formula & system & theory & vertical displacement of TiO at 12.66 fs [Å] & vertical displacement of TiO at 23.31 fs [Å] & vertical displacement of TiO at 39 fs [Å] & vertical displacement of TiO at 58.65 fs [Å] & vertical displacement of TiO at 86.72 fs [Å] & vertical displacement of TiO at 123.21 fs [Å] \\
\hline
initially bare TiN(100), then modified (N replaced by 2 O: 1.4 per nm²) & recoil ejection of TiO from the surface, kick along the outward normal to the group TiO as a whole, which has 4 Ti-N and 1 Ti-O bonds to the surface and whose Ti lies 1.65 Å below the highest atom, 0.71 nm² cell at 0 K, one trajectory after a recoil of 7.51 eV & r²SCAN molecular dynamics & 0.590 & 1.02 & 1.54 & 2.02 & 2.54 & 3.03 \\